DFT results

non-crystalline InGaZnO$_{4}$, Zn atom (bonded to 4 O; 3.66 Å from the defect) at interstitial H (charge -1; as a hydroxyl; nearest metals Zn at 2.1 Å, Ga at 2.4 Å, In at 2.5 Å, Zn at 2.6 Å and Zn at 2.7 Å); LAK on r2SCAN geometries (remark: such values missed their lab check; a learned potential made the glass; metals trap two of the electrons, and in HSE06 such forms are almost never as stable as charge +1; includes a lasting rearrangement of the glass; the sign means little, as η is near 1); C_Q(⁶⁷Zn) -17.7 MHz